DFT results

Formula & Space group & Case & Functional & Result \\
\hline
molybdenum ruthenium nitride (Mo7RuN8) & P-3m1, #164 & (0001)-plane biaxial strain: -1% & GGA-PBEsol & strain along the (0001) plane normal 0.580 % \\
zirconium titanium tin sulfide (Zr2TiSnS8) & P2/m, #10 & +0.75% strain applied along the [100] axis & LDA & theoretical energy band gap 0.00 eV \\